{"compound": "Al5P4Sb", "space_group": "Imm2, no. 44", "method": "GGA-PBE", "heat of formation [eV atom⁻¹]": -0.50}
{"compound": "TiVSi4 (titanium vanadium silicide)", "space_group": "F222, no. 22", "system": "(110) surface, film thickness 6.1 Å", "method": "DFT-LDA", "theoretical Eg [eV]": 0.00}